Computed values

Q: What does GGA-PBE give for C2 Nb1 Si1 (space group #115)?
A: The lowest optical phonon at the zone centre (negative if imaginary) is 196.1 cm⁻¹.

Q: What does r2SCAN meta-GGA give for Hf1 Si1 W1 (space group #156)?
A: The bulk modulus is 164 GPa.

Q: What does HSE06@PBE give for Al1 Ga1 N3 Y1 (space group #8) (shear strain of +3% between the [001] and [100] directions)?
A: The calculated smallest direct gap is 3.757 eV.

Task: estimate the GFN1-xTB (tight binding) result for ordered Sn0.25Ge0.75 (space group #12).
Answer: volume 26.1 Å³/atom

Task: estimate the HSE06@PBE result for Ga1 In2 O6 Y1 (space group #146).
Answer: calculated smallest direct gap 3.623 eV

Task: estimate the DFT-LDA result for Mo1 Sn1 Te4 (space group #10).
Answer: density of states within about 0.2 eV of the Fermi level 0.622 states/eV per atom

Q: What does GGA-PBEsol give for Ga1 In1 N3 Y1 (space group #156)?
A: The elastic constant C33 is 343.6 GPa, the elastic constant C44 is 77.20 GPa, the Poisson's ratio (Hill average) is 0.334, the longitudinal speed of sound in a polycrystal is 6.143 km/s, the transverse speed of sound in a polycrystal is 3.066 km/s and the elastic Debye temperature is 446.2 K.

Q: What does GGA-PBEsol give for MgCu2 Laves phase (at 5 GPa) (remark: without LO-TO splitting)?
A: The highest zone-center phonon frequency is 344 cm-1.

Task: estimate the GGA-PBEsol result for Ir3VO8 (space group Cmmm).
Answer: net magnetic moment 0.05 μB/atom

Q: What does GGA-PBE give for ordered Cd0.5Zn0.5Se0.5Te0.5 (space group #156)?
A: The volume is 29.3 Å³/atom.

Q: What does GGA-PBEsol give for Al1 Ga1 In1 P3 (space group #44) ((001) biaxial strain, ε = +1%) (remark: without LO-TO splitting)?
A: The highest zone-center phonon frequency is 418 cm-1.

Task: estimate the PET-OMAD-S (machine-learned potential) result for Ba1 O3 Ta1 (space group #221) ((111) biaxial strain, ε = -1.5%).
Answer: energy relative to the unstrained cell 5.483 meV/atom and mean in-plane stress, positive in tension -4.293 GPa

Task: estimate the optB88-vdW result for an atomically thin sheet of Br1 P1 Ti1 (in-plane uniaxial ε = +1.5%, ⊥ shortest lattice translation).
Answer: work function 5.51 eV

Q: What does GGA-PBE give for ordered Hf0.2Zr0.8O2 (space group #87)?
A: The volume is 11.1 Å³/atom.

Task: estimate the DFT-LDA result for Al1 O4 Sc1 Zn1 (space group #160) (under biaxial strain of +1.5% in the (0001) plane, other dimensions fixed).
Answer: mean distance to the nearest neighbour 1.924 Å, shortest distance from Zn to its first shell of neighbours 1.943 Å and longest distance from Zn to its first shell of neighbours 1.980 Å

Task: estimate the GGA-PBE result for Ge4 Ni1 Pt2 Zr1 (space group #6) (remark: doubtful: it includes the strain energy of another functional's geometry).
Answer: formation energy -0.40 eV/atom